Simulation summary

We ran LDA on a two-dimensional structure of Pb2SSe (both in-plane lattice constants changed by -0.8%) (remark: doubtful) and found that its mean electron effective mass is 0.12 electron masses.
When W (tungsten) (uniaxially strained by -1% along [110]) is calculated with HSEsol, the density of states within about 0.2 eV of the Fermi level is 0.291 states/eV per atom and the mean Fermi velocity is 10.16 10⁵ m/s.